Calculated properties

| crystal | space group | system | functional | result | measured |
|---|---|---|---|---|---|
| monoclinic Ga2AlAs2Sb (010) | Cm | 4.2 Å thick film | HSE06@PBE | calculated band gap 2.16 eV | - |
| A-type yttrium(III) oxide (0001) | P-3m1 | 11.8 Å thick film | LDA | electron affinity 2.48 eV | Y2O3 (Ia-3): electron affinity = 1.84 eV |